DFT results

Ta12O29(AsO4) (No. 5) / r2SCAN meta-GGA / spontaneous magnetization: 0.018 T / Fermi-level spin polarization: -64 %
NaOsBr5 (C2/c) / HSE06 hybrid DFT / calculated bandgap: 1.26 eV
magnesium plutonium iridium oxide Mg2PuIrO8 (No. 65) / r2SCAN shifted to the HSE06 gap / a-axis refractive index at 589 nm: 3.20 / b-axis refractive index at 589 nm: 2.20 / index of refraction along c at a wavelength of 589 nm: 2.61
ZnC2H6 (No. 14) / r2SCAN+rVV10 / bulk elastic modulus: 11 GPa
nickel chromium vanadium oxide NiCrV4O12 (No. 1) / r2SCAN+U / dE_g/dP: -0.2 meV/GPa / calculated dE_g/d ln V: 0.01 eV / calculated a_V (lowest direct gap): -0.08 eV / logarithmic derivative of the magnetic moment with respect to volume: 0.15 / bulk modulus: 76.4 GPa
cerium plutonium sulfide Ce2PuS6 (No. 71) / r2SCAN meta-GGA / average Bader volume per Ce atom: 18.2 Å³ / average Bader volume per Pu atom: 18.4 Å³ / average Bader volume per S atom: 25.7 Å³
intermetallic Mg3Ni2In4 (No. 12) / r2SCAN meta-GGA / 46 component of the elastic stiffness tensor in Voigt notation: 7.4 GPa
thallium indium sulfide TlIn5S6 (No. 11) / r2SCAN+rVV10 / bulk elastic modulus: 41 GPa
Ca2Pd6Sn (P-3m1) / r2SCAN meta-GGA / Drude plasma energy ħΩ_p: 4.37 eV / rms band velocity at the Fermi level: 6.62 ×10⁵ m/s / ρ_0 × λ: 17.8 ×10⁻¹⁶ Ω m² / smallest principal plasma frequency: 3.72 eV / ω_p,max: 5.44 eV / ρλ along the most favorable axis: 12.6 ×10⁻¹⁶ Ω m²
C12H14N6O (No. 9) / r2SCAN+rVV10 / 44 component of the elastic stiffness tensor in Voigt notation: 3.6 GPa / 55 component of the elastic stiffness tensor in Voigt notation: 3.6 GPa / 66 component of the elastic stiffness tensor in Voigt notation: 2.8 GPa / 15 component of the elastic stiffness tensor in Voigt notation: 2.2 GPa / 25 component of the elastic stiffness tensor in Voigt notation: 0.0 GPa / 35 component of the elastic stiffness tensor in Voigt notation: -0.1 GPa
PbCdF4 (P4/mmm) / r2SCAN meta-GGA / calculated direct band gap with SOC: 4.11 eV
Rh4ZnAl3 (I4/mmm) / r2SCAN meta-GGA / reflectivity at 450 nm: 48 % / reflectivity at 550 nm: 49 % / reflectivity at 633 nm: 51 % / reflectivity at 650 nm: 52 %